First-principles data

We ran DFT-PBE on zinc germanium nitride [R-3m] and found that its mean electron effective mass is 0.41 m_e.